First-principles data

According to r2SCAN, Y3Sc2Mg (No. 123) has an ε_2 at 0.5 eV excluding the intraband (Drude) term of 53, an ε_2 at 0.75 eV excluding the intraband (Drude) term of 40, an ε_2 at 1 eV excluding the intraband (Drude) term of 34, an ε_2 at 1.25 eV excluding the intraband (Drude) term of 26, an ε_2 at 1.5 eV excluding the intraband (Drude) term of 19 and an ε_2 at 2 eV excluding the intraband (Drude) term of 14. According to r²SCAN+rVV10, CdGeBi2 (No. 122) has an ε_2 at 3 eV excluding the intraband (Drude) term of 14 and an ε_2 at 5 eV excluding the intraband (Drude) term of 7.5.